Computed values

[PET-OMAD-S (machine-learned potential)] In4Ca4SbAs3 in R3m: formation energy from the elements = -0.62 eV/atom
[PBEsol] Pa2SO3 in Pn-3m (remark: doubtful: the cell and its end members may not have kept one structure): energy relative to the composition-weighted average of PaO2 and PaS2 in their Fm-3m forms = 444.4 meV/atom
[PBE0@PBE] Al2GaP2As in P3m1, (11-20) surface, 3.9 Å film: calculated energy gap = 3.47 eV
[PBEsol] Ag3Co in Pm-3m: mean atomic volume = 15.3 Å³ per atom
[PBEsol] In5N2P3 in Cm, Pb substituting for In (site 4 of 5), 1 in 15: density of states N(E) averaged over approximately EF ± 0.4 eV = 0.110 states/eV per atom
[vdW-DF-C09] Ni2Cu5 in C2/m: calculated energy gap = 0.00 eV
[PBEsol] Ge2BiSbTe5 in Cm, (0 1 0) surface, 6.1 Å film: IP = 4.47 eV
[PBE] GaIn3As2Sb2 in P-4m2, neutral Ga-on-In antisite defect (next to 4 As), 32-atom cell: avg. 1NN radial relaxation around the defect (+ outward, − inward) = -0.134 Å, largest displacement of a host atom = 0.135 Å
[HSE06@PBE] zinc blende tin monocarbide, (1 1 0) surface, 5.4 Å film, hydrogen-capped: electron affinity = 2.11 eV
[PBE0] Ge4SSe2Te in R3m, neutral Se-on-Ge antisite defect (site 2 of 4), 32-atom cell: calculated max. energy gap near EF = 0.943 eV, calculated occupied-unoccupied gap = 0.943 eV
[r2SCAN] GaInSb2 in Cm, Te dopant on a Sb site (next to 1 Ga and 3 In), under +2% of biaxial strain in the (11-20) plane ({110} on the underlying cubic axes), 1 in 18 (remark: doubtful: it includes the strain energy of another functional's geometry): substitution energy = 0.08 eV
[WC] silicon(IV) oxide (SiO2) in R32, (10-10) surface, 4.6 Å film: calculated energy gap = 3.97 eV; vs measured: bulk SiO2 (phase not stated): band gap = 9.0 eV (300 K)
[r2SCAN] AlIn2GaSe4 in I222: formation energy from the elements = -0.42 eV/atom
[PBEsol] Ti2ZrPb3O9 in Pmm2, Ag dopant on a Pb site (site 2 of 2), 1 in 6: M_tot per cell = 1 μB, largest single-site spin moment (m_max) = 0.357 μB
[MACE-MPA-0+D3(BJ) (machine-learned potential)] Mo2Se3Te in P3m1, neutral Se-on-Mo antisite defect (next to 6 Se), 24-atom cell, from the pure elements: formation energy E_f = 3.72 eV
[GFN1-xTB (tight binding)] Al6SbP2As3 in Cm: arithmetic mean of the Voigt and Reuss shear moduli = 30.02 GPa, polycrystalline Young's modulus (Hill) = 78.75 GPa, highest Γ-point phonon frequency of the simulation cell = 422.7 cm-1